Simulation summary

When a Sn(Hf)-W(Hf) pair in monoclinic hafnium oxide (P2_1/c, No. 14) (charge +1, spin 1/2, about C1 symmetry, nucleus: O with 1 W at 1.97 Å and 2 Hf at 2.10 to 2.17 Å, 1.97 Å from the atom with the most spin) is calculated with DFT-HSE06, the isotropic ¹⁷O hyperfine coupling a is 0.26 MHz, the axial ¹⁷O hyperfine coupling b (A∥ = a + 2b) is -5.71 MHz, the quadrupole coupling eQVzz/h of ¹⁷O is -2.98 MHz, the field-gradient asymmetry η is 0.52, the net spin on the atom (in its Voronoi cell) is 0.037 electrons and the net p spin on the atom (in its PAW sphere) is 0.012 electrons.